Compound, System, Theory, Remark, "Kinetic isotope effect on the reverse rate, hydrogen over deuterium (at 125 °C)", "Kinetic isotope effect on the reverse rate, hydrogen over deuterium (at 400 °C)"
near-interface N-Si2 dangling bond in the Si₄O₅N₂/Si(001) system, "4.6 Å into the amorphous Si4O5N2 from interface 2, total charge 0, reaction: N• + H2 → N-H + H", r2SCAN + harmonic transition-state theory, one path at one site in one model; only H's modes are counted; no tunnelling; not checked against measurements, 2.4, 2.0
a Si dangling bond (backed by two Si and one O) near the interface of HfO2/SiO2 on Si(001), "0.5 Å into the Si from interface 4, the lower (001) face of Si against SiO2, total charge +1, reaction: Si-H + H on an anion → bare Si + H2", r2SCAN + harmonic transition-state theory, one path at one site in one model; only H's modes are counted; no tunnelling; the same calculation in HSE06 missed its lab check, 2.9, 2.3
"germanium dangling bond with two Si back-bonds and one Ge back-bond near the SiO₂/Si₀.₅Ge₀.₅(001) interface, Si₀.₅Ge₀.₅ relaxed", "0.9 Å into the Si0.5Ge0.5 from interface 1, total charge 0, reaction: Ge• + H2O → Ge-OH + H", r2SCAN + harmonic transition-state theory, "one path at one site in one model; the released atom ends up bonded, not free; the products have a lower arrangement; only H's modes are counted; no tunnelling; not checked against measurements", 2.2, 1.7
a Si dangling bond (backed by two N and one O) near the interface of Si2N2O on Si(001), "3.5 Å into the amorphous Si2N2O from interface 1, total charge 0, reaction: Si• + HCl → Si-Cl + H", r2SCAN + harmonic transition-state theory, "one path at one site in one model; an end point may not be fully relaxed; more than one step, with one saddle converged; the products have a lower arrangement; only H's modes are counted; no tunnelling; not checked against measurements", 1.4, 1.4
a regular O atom near the interface of amorphous Al2O3 on β-Ga2O3(-201), "2.6 Å into the amorphous Al2O3 from interface 2, total charge +1, reaction: O-H → H on another O, sought towards the channel's middle", r2SCAN + harmonic transition-state theory, "one path at one site in one model; the products have a lower arrangement; only H's modes are counted, with one too many at the saddle; no tunnelling; not checked against measurements", 1.4, 1.2
an O vacancy near the interface of amorphous HfO2 on amorphous InGaZnO4, "1.5 Å into the amorphous HfO2 from interface 2, total charge 0, reaction: the O vacancy + H2 → 2 H on its cations", r2SCAN + harmonic transition-state theory, one path at one site in one model; only H's modes are counted; no tunnelling; not checked against measurements, 1.6, 1.5
dangling bond of Si3≡Si• type near the Si(001)/HfO₂ interface, "0.6 Å into the Si from interface 1, the upper (001) face of Si against HfO2, total charge 0, reaction: Si-H → bare Si + H in a nearby bond", r2SCAN + harmonic transition-state theory, one path at one site in one model; the products have a lower arrangement; only H's modes are counted; no tunnelling; the same calculation in HSE06 missed its lab check, 1.8, 1.6
O vacancy near the amorphous HfO₂/amorphous In₃GaZn₂O₈ interface, "6.3 Å into the amorphous In3GaZn2O8 from interface 2, total charge +1, reaction: H in the O vacancy → the vacancy + H on a nearby anion", r2SCAN + harmonic transition-state theory, one path at one site in one model; the products have a lower arrangement; only H's modes are counted; no tunnelling; not checked against measurements, 4.8, 2.6
a C dangling bond (backed by three Si) near the interface of SiO2 on the polar faces of 4H-SiC (model 3), "0.8 Å into the 4H-SiC from interface 2, the C face, (000-1), of 4H-SiC against SiO2, total charge 0, reaction: C• + H2 → C-H + H", r2SCAN + harmonic transition-state theory, one path at one site in one model; only H's modes are counted; no tunnelling; the same calculation in HSE06 missed its lab check, 2.4, 1.9
O dangling bond (backed by one Si) near the interface of SiO2 on Si(001), "3.8 Å into the amorphous SiO2 from interface 1, total charge 0, reaction: O-H + H′2 → O-H′ + HH′", r2SCAN + harmonic transition-state theory, one path at one site in one model; only H's modes are counted; no tunnelling; the same calculation in HSE06 missed its lab check, 2.9, 2.5
"near-interfacial V_O in model 2 of an amorphous SiO₂/InGaZnO₄ bilayer, both layers amorphous", "0.4 Å into the amorphous SiO2 from interface 1, total charge +1, reaction: H in the O vacancy → the vacancy + H on a nearby anion", r2SCAN + harmonic transition-state theory, one path at one site in one model; may include a change elsewhere in the stack; the products have a lower arrangement; only H's modes are counted; no tunnelling; not checked against measurements, 4.8, 2.7
O vacancy near the amorphous HfO₂/amorphous InGaZn₄O₇ interface, "6.6 Å into the amorphous InGaZn4O7 from interface 2, total charge +1, reaction: H in the O vacancy → the vacancy + H on a nearby anion", r2SCAN + harmonic transition-state theory, one path at one site in one model; an end point may not be fully relaxed; the products have a lower arrangement; only H's modes are counted; no tunnelling; not checked against measurements, 5.4, 2.8
an N dangling bond (backed by three Ga) near the interface of SiO2 on the polar faces of GaN, "1.0 Å into the GaN from interface 2, the N face, (000-1), of GaN against SiO2, total charge 0, reaction: N• + H2 → N-H + H", r2SCAN + harmonic transition-state theory, one path at one site in one model; the products have a lower arrangement; only H's modes are counted; no tunnelling; not checked against measurements, 2.1, 1.8